MnMoO3(SeO3)·H2O in #2 by r2SCAN+U → specific heat cv at 298 K 0.589 kJ/(kg K)
strontium zinc oxide in #152 by r2SCAN meta-GGA → specific heat cv at 298 K 0.457 kJ/(kg K)